Computed values

crystal, symmetry, functional, remark, result
ZrGeSiO6, P2, PBE, doubtful, harmonic average of the effective mass of holes over crystal directions 2.646 m0
Li7Mn4CoO12, C2, r2SCAN, not the ground state, lattice parameter along the a axis 5.050 Å; cell parameter along the b axis 8.455 Å; lattice parameter c 9.577 Å; volumetric mass density 4.259 g/cm^3; average distance from each atom to its closest neighbor 1.950 Å; lattice angle β of the conventional cell 98.00 degrees